DFT results

| compound | symmetry | case | method | remark | E_f [eV] |
|---|---|---|---|---|---|
| SnGe14Si | R3m | neutral Ge vacancy defect (site 1 of 14), 48-atom cell, from the pure elements | vdW-DF3-opt1 | doubtful: it includes the strain energy of another functional's geometry | 2.34 |